Computed values

TiVC(100) slab (#119), thickness t = 4.1 Å by r2SCAN -> surface energy 2.09 J/m2
NiSiP2(11-20) slab (#156), thickness t = 6.9 Å by LDA (remark: doubtful: it includes the strain energy of another functional's geometry) -> surface energy 1.14 J/m2
TiCu2 (P6/mmm), (10-10) surface, 7.3 Å film by optB86b-vdW (remark: doubtful: it includes the strain energy of another functional's geometry) -> surface energy 2.31 J/m2
PdAu2Zn6(100) slab (#12), thickness t = 4.2 Å by HSE06 (remark: doubtful: it includes the strain energy of another functional's geometry) -> surface energy 1.11 J/m2
AgCu4(101) slab (#123), thickness t = 10.6 Å by r2SCAN -> surface energy 1.56 J/m2
BiAsS3(010) slab (#62), thickness t = 5.7 Å by PBEsol -> surface energy 0.44 J/m2
In3GaPSb3 (Cm), (010) surface, 6.6 Å film by HSE06 (remark: doubtful: it includes the strain energy of another functional's geometry) -> surface energy 0.49 J/m2
MnRu5Al4(110) slab (#123), thickness t = 4.2 Å by LDA (remark: doubtful: it includes the strain energy of another functional's geometry) -> surface energy 2.91 J/m2